First-principles data

WC run on thortveitite-type Mg2As2O7, ε_[100] = -1%, uniaxial finished: theoretical energy gap = 2.9 eV
WC run on gamma-TiH (P42/mmc), +2.4% biaxial strain in the (001) plane finished: average volume per atom = 10 Å^3/atom